Simulation summary

[r2SCAN] CaSnV2O8 (C2/m), at 600 K: phonon thermal conductivity (κph) = 2.5 W/m-K, phonon thermal conductivity of the isotopically pure crystal = 2.5 W/m-K, polycrystalline lattice thermal conductivity (100 nm grain size) = 2.2 W/m-K, lattice contribution to the thermal diffusivity = 0.95 mm²/s, CV = 2.65 MJ/(m³ K), heat-capacity-weighted anharmonic linewidth (% of frequency) = 4.8